First-principles data

crystal, space group, system, method, remark, ionization energy [eV]
K2PdC2, P-3m1, "(11-20) face, 10.4-Å-thick slab", WC, -, 2.65
NbMoReS6, Cm, "nanosheet, layer count 3", PBE+D3(BJ), doubtful, 5.11
ordered Sn0.5Ge0.5Se2, C2/m, "nanosheet, 1L nanosheet", MS2, -, 5.91
cotunnite-type CaH2, Pnma, "(010) surface, 3.5 Å film", SCAN, -, 5.75
Ga3PAs2, Imm2, "(010) face, 11.8-Å-thick slab", LDA, -, 5.02
ThTe2I2, C2/m, "nanosheet, layer count 2", rVV10, -, 5.53
Cd2Zn2Se3Te, Cm, "(010) surface, 10.5 Å film", PBE+D3, -, 5.45
Al3NPAs, Imm2, "(010) face, 7.4-Å-thick slab", PBEsol, -, 4.74